Simulation summary

crystal	system	functional	remark	electronic energy of the pre-reaction complex with respect to the separated reactants [kJ mol⁻¹]	electronic energy of TS1 (Si–F bond formation) relative to the isolated reactants [kJ mol⁻¹]	electronic energy of formation of the first intermediate (adduct) from the isolated reactants [kJ mol⁻¹]	electronic energy ΔE of the second TS (transfer of H) measured from the separated reactants [kJ mol⁻¹]	electronic energy of the adduct intermediate IM2 with respect to the separated reactants [kJ mol⁻¹]	ΔE_el of the Si–O bond-breaking transition state TS3 vs. separated reactants [kJ mol⁻¹]
HF attack on Si(OH)₃-OH in water with cleavage of the Si-O bond	associative attack at 1 molar etchant, with 6 more water molecules included explicitly	ωB97M-V/SMD//B3LYP-D4	this method missed its lab check	-56.2	-19.9	-42.7	-36.1	-58.3	-52.2